DFT results

orthorhombic C8H6N2O4 (space group C222_1, #20) by r2SCAN+rVV10 → number of electrons in occupied 2p states per C atom 2.5, occupied C 2p band centre relative to the VBM -5.30 eV, number of electrons in occupied 1s states per H atom 0.6, occupied H 1s band centre relative to the VBM -6.25 eV, number of electrons in occupied 2p states per O atom 4.5, occupied O 2p band centre relative to the VBM -4.29 eV